When the NiSbTe(001) surface (P213, no. 198) (9.4 Å film) is calculated with DFT (r2SCAN), the average nearest-neighbour interatomic distance is 2.545 Å, the slab thickness between the outermost nuclei is 7.899 Å and the shortest interatomic distance d_min is 2.522 Å.

When the LaCo2As2(101) surface (I4/mmm, no. 139) (7.5 Å film) is calculated with DFT (PBEsol), the average nearest-neighbour interatomic distance is 2.404 Å, the slab thickness between the outermost nuclei is 6.437 Å and the shortest interatomic distance d_min is 2.223 Å.

We ran HSE06+D3 on an isolated sheet of ZrSe2I2 (C2/m, no. 12) (3 layers) and found that its average nearest-neighbour interatomic distance is 2.649 Å, its thickness between the outermost atoms is 18.68 Å and its average interlayer spacing is 7.211 Å.

When the Ti6Ru5Ir(001) surface (Immm, no. 71) (12.9 Å film) is calculated with DFT (r2SCAN), the average nearest-neighbour interatomic distance is 2.595 Å, the slab thickness between the outermost nuclei is 11.00 Å and the shortest interatomic distance d_min is 2.486 Å.

When the RuRhZnSn(110) surface (F-43m, no. 216) (8.7 Å film) is calculated with DFT (r2SCAN), the average nearest-neighbour interatomic distance is 2.635 Å, the slab thickness between the outermost nuclei is 6.853 Å and the shortest interatomic distance d_min is 2.600 Å.

We ran DFT (r2SCAN) on the AuIn(001) surface (Cmcm, no. 63) (10.7 Å film) and found that its average nearest-neighbour interatomic distance is 2.807 Å, its slab thickness between the outermost nuclei is 8.621 Å and its shortest interatomic distance d_min is 2.782 Å.

When the (101) surface of Ba3Mg2Zn (P4/mmm) (11.7 Å film) is calculated with DFT (r2SCAN), the average nearest-neighbour interatomic distance is 3.297 Å, the slab thickness between the outermost nuclei is 10.63 Å and the shortest interatomic distance d_min is 2.998 Å.

When a slab model of the (101) surface of SrNi2Ga2 (about 12 Å thick (on the ordered crystal's own axes), with Si for the outermost Ga) is calculated with DFT (PBEsol), the average nearest-neighbour interatomic distance is 2.406 Å, the thickness between the outermost atoms is 9.993 Å and the distance from a substituent to the closest unsubstituted atom of the slab is 2.201 Å.

When the (110) surface of Fe3GaAl2 (P4/mmm) (8.1 Å film) is calculated with DFT (PBEsol), the average nearest-neighbour interatomic distance is 2.469 Å, the slab thickness between the outermost nuclei is 6.750 Å and the shortest interatomic distance d_min is 2.444 Å.

We ran DFT (r2SCAN) on the LaCuGa(10-10) surface (P-62m, no. 189) (6.1 Å film) and found that its average nearest-neighbour interatomic distance is 2.723 Å, its slab thickness between the outermost nuclei is 4.919 Å and its shortest interatomic distance d_min is 2.654 Å.

We ran DFT (r2SCAN) on the Sc3CoAl3Sn2(10-10) surface (P-62m, no. 189) (6.0 Å film) and found that its average nearest-neighbour interatomic distance is 2.634 Å, its slab thickness between the outermost nuclei is 4.526 Å and its shortest interatomic distance d_min is 2.497 Å.

When a sheet of Ge2Te3 (P-31m) (2 layers) is calculated with r2SCAN+rVV10, the average nearest-neighbour interatomic distance is 2.612 Å, the thickness between the outermost atoms is 10.88 Å and the average interlayer spacing is 7.094 Å.

We ran hybrid DFT (HSE06) on the GeSiN2O(010) surface (Cc, no. 9) (8.5 Å film) and found that its average nearest-neighbour interatomic distance is 1.673 Å, its slab thickness between the outermost nuclei is 7.144 Å and its shortest interatomic distance d_min is 1.603 Å.

When an isolated sheet of Sc2SbAsSTe5 is calculated with DFT (r2SCAN), the average nearest-neighbour interatomic distance is 2.698 Å, the thickness between the outermost atoms is 7.098 Å, the lattice parameter along the a axis is 4.030 Å, the b-axis lattice constant is 7.303 Å, the average distance from Sb to its 6 nearest neighbors is 3.083 Å and the average distance from As to its 6 nearest neighbors is 3.045 Å.

When the (110) surface of Cs3Au2Br (P4/mmm) (8.9 Å film) is calculated with hybrid DFT (HSE06), the average nearest-neighbour interatomic distance is 3.734 Å, the slab thickness between the outermost nuclei is 6.138 Å and the shortest interatomic distance d_min is 3.707 Å.

We ran DFT (PBEsol) on a (10-10) film of Zr2CoGa3 (about 9 Å thick (on the ordered crystal's own axes), with Si for the outermost Ga) and found that its average nearest-neighbour interatomic distance is 2.631 Å, its thickness between the outermost atoms is 7.473 Å and its distance from a substituent to the closest unsubstituted atom of the slab is 2.437 Å.

When the IrRh2Zn(100) surface (I-4m2, no. 119) (7.6 Å film) is calculated with DFT (r2SCAN), the average nearest-neighbour interatomic distance is 2.606 Å, the slab thickness between the outermost nuclei is 5.824 Å and the shortest interatomic distance d_min is 2.568 Å.

We ran DFT (r2SCAN) on the Pd2CuSn4(10-11) surface (R-3m, no. 166) (3.7 Å film) and found that its average nearest-neighbour interatomic distance is 2.648 Å, its slab thickness between the outermost nuclei is 1.679 Å and its shortest interatomic distance d_min is 2.620 Å.

We ran DFT (r2SCAN) on the Ti2TaCo3(101) surface (P4/mmm, no. 123) (5.5 Å film) and found that its average nearest-neighbour interatomic distance is 2.379 Å, its slab thickness between the outermost nuclei is 4.294 Å and its shortest interatomic distance d_min is 2.306 Å.

When the cubic mercuric fluoride(110) surface (15.7 Å film) is calculated with hybrid DFT (HSE06), the average nearest-neighbour interatomic distance is 2.375 Å, the slab thickness between the outermost nuclei is 13.82 Å and the shortest interatomic distance d_min is 2.343 Å.

When the Sr2MgBi2(100) surface (Cmc21, no. 36) (4.9 Å film) is calculated with hybrid DFT (HSE06), the average nearest-neighbour interatomic distance is 3.018 Å, the slab thickness between the outermost nuclei is 3.018 Å and the shortest interatomic distance d_min is 2.872 Å.

We ran hybrid DFT (HSE06) on the RhAsS(001) surface (P213, no. 198) (8.6 Å film) and found that its average nearest-neighbour interatomic distance is 2.291 Å, its slab thickness between the outermost nuclei is 7.042 Å and its shortest interatomic distance d_min is 2.229 Å.

When the TiRuO4(001) surface (P21/c, no. 14) (9.7 Å film) is calculated with DFT (r2SCAN), the average nearest-neighbour interatomic distance is 1.866 Å, the slab thickness between the outermost nuclei is 8.894 Å and the shortest interatomic distance d_min is 1.803 Å.

When the W5Mo(100) surface (C2/m, no. 12) (4.7 Å film) is calculated with DFT (r2SCAN), the average nearest-neighbour interatomic distance is 2.621 Å, the slab thickness between the outermost nuclei is 2.897 Å and the shortest interatomic distance d_min is 2.595 Å.

We ran DFT (r2SCAN) on the (110) surface of Ga-III (I4/mmm) (14.0 Å film) and found that its average nearest-neighbour interatomic distance is 2.807 Å, its slab thickness between the outermost nuclei is 12.00 Å and its shortest interatomic distance d_min is 2.781 Å.

We ran DFT (PBEsol) on the Co2AgAl3(110) surface (P4/mmm, no. 123) (4.0 Å film) and found that its average nearest-neighbour interatomic distance is 2.490 Å, its slab thickness between the outermost nuclei is 2.115 Å and its shortest interatomic distance d_min is 2.421 Å.

When the WPt4(110) surface (I4/m, no. 87) (4.4 Å film) is calculated with DFT (r2SCAN), the average nearest-neighbour interatomic distance is 2.642 Å, the slab thickness between the outermost nuclei is 3.243 Å and the shortest interatomic distance d_min is 2.637 Å.

We ran DFT (r2SCAN) on the YNiIn(10-10) surface (P-62m, no. 189) (19.1 Å film) and found that its average nearest-neighbour interatomic distance is 2.749 Å, its slab thickness between the outermost nuclei is 17.59 Å and its shortest interatomic distance d_min is 2.647 Å.

We ran DFT (r2SCAN) on the Au3Cu2In(010) surface (Cmmm, no. 65) (6.5 Å film) and found that its average nearest-neighbour interatomic distance is 2.654 Å, its slab thickness between the outermost nuclei is 5.017 Å and its shortest interatomic distance d_min is 2.583 Å.

We ran DFT (PBEsol) on the Co2Ni2Cu(10-10) surface (P-3m1, no. 164) (8.5 Å film) and found that its average nearest-neighbour interatomic distance is 2.376 Å, its slab thickness between the outermost nuclei is 7.544 Å and its shortest interatomic distance d_min is 2.295 Å.

We ran DFT (PBEsol) on the MnFe4(0001) surface (R-3m, no. 166) (12.1 Å film) and found that its average nearest-neighbour interatomic distance is 2.343 Å, its slab thickness between the outermost nuclei is 10.95 Å and its shortest interatomic distance d_min is 2.292 Å.

We ran DFT (PBEsol) on the IrRhCoNi(11-20) surface (R3m, no. 160) (7.9 Å film) and found that its average nearest-neighbour interatomic distance is 2.434 Å, its slab thickness between the outermost nuclei is 6.455 Å and its shortest interatomic distance d_min is 2.321 Å.